Crystal & Space group & System & Functional & Result \\
\hline
NaTl2TaSe4 & I-42m & - & hybrid DFT (HSE06) & calculated band gap 2.44 eV \\
Mg3BN3 & No. 123 & -0.75% (100) biaxial strain & WC & calculated band gap 0.00 eV \\
Sb4S3Se3 & - & two-dimensional (2D) nanosheet, under an in-plane biaxial strain of +2% & HSE06@PBE & calculated band gap 1.54 eV \\
manganese aluminum germanide (MnAl6Ge2) & No. 189 & - & OFR2 & volume 15.7 Å³/atom \\